First-principles data

HfSn$_2$S$_4$Se$_2$ [C2/m, No. 12]; r²SCAN+D3(BJ); energy of formation -0.9 eV/atom
Ba-Li-Bi compound BaLiBi [P6$_3$/mmc, No. 194], +3.6% shear deformation between [0001] and [1$\bar{1}$00]; GLLB-SC; hole mass (harmonic mean over directions) 0.201 m_e
TlAlPo$_2$ [I4/mcm, No. 140], +3% equibiaxial strain in (001); HSEsol; calculated smallest direct gap 0.607 eV; median energy of the optical transitions 3.422 eV
Ru-Ir compound RuIr [P$\bar{3}$m1, No. 164], -2% equibiaxial strain in (0001); DFT-r2SCAN; strain normal to the (0001) plane 1.365 %
nickel nitride Ni$_3$N$_2$ [R$\bar{3}$c, No. 167]; DFT-PBEsol; energy of formation 0.4 eV/atom
Sn5C4O [Immm], -3% biaxial strain in the (001) plane; DFT-HSE06; density of states within about 0.2 eV of the Fermi level 0.115 states/eV per atom; energy relative to the unstrained cell 26.92 meV/atom; mean in-plane stress, positive in tension -10.81 GPa
Sn$_2$S$_3$Se [C2/m, No. 12]; r²SCAN+D3(BJ); energy relative to the P-1 order -0.708 meV/atom
L12 TiPd$_3$, -1.2% [111] uniaxial strain; rMS-RPBEl; density of states within about 0.2 eV of the Fermi level 0.408 states/eV per atom; mean Fermi velocity 2.469 10⁵ m/s; energy relative to the unstrained cell 2.090 meV/atom; uniaxial stress, positive in tension -3.761 GPa
indium aluminum carbide InAl$_2$C [P6$_3$/mmc, No. 194], under 4 GPa pressure; r²SCAN+rVV10; calculated band gap 0.0 eV
Mn-Co-Pt compound Mn$_2$CoPt [P4/mmm, No. 123]; DFT-PBEsol; volume 13 Å³/atom
Sn$_3$Pb$_3$C$_4$Ge$_2$ [Pmm2, No. 25]; r²SCAN+D3(BJ); density of states within about 0.4 eV of the Fermi level 0.139 states/eV per atom
SrCu$_2$GeSb$_2$ [P$\bar{3}$m1, No. 164], +2% (0001) biaxial strain, out-of-plane dimension fixed; TM; density of states within about 0.2 eV of the Fermi level 0.140 states/eV per atom
iridium mercury selenide IrHgSe$_4$ [P2/m, No. 10]; DFT-HSE06 (remark: doubtful: it includes the strain energy of another functional's geometry); energy of formation -0.2 eV/atom
TiNbNi2Zn2 [P-3m1], -1.5% biaxial strain in the (0001) plane; DFT-PBEsol; density of states within about 0.2 eV of the Fermi level 0.453 states/eV per atom; energy relative to the unstrained cell 7.968 meV/atom; mean in-plane stress, positive in tension -6.032 GPa
barium tantalum niobium oxide Ba$_2$TaNbO$_6$ [P4/mmm, No. 123]; TPSS; density of states within about 0.2 eV of the Fermi level 0.258 states/eV per atom
SrAlGeH [P3m1], +2% biaxial strain in the (10-10) plane; MS2; energy relative to the unstrained cell 4.671 meV/atom; mean in-plane stress, positive in tension 2.015 GPa